Computed values

[DFT-r2SCAN] PtNi3 [R-3m], (11-20) surface, 5.2 Å film (remark: doubtful: the cell isn't fully relaxed): density of electronic states g(E) within roughly 0.2 eV on either side of the Fermi level = 0.916 states/eV per atom, spin polarization near EF = -62.75 %, largest atomic spin magnetic moment = 1.061 μB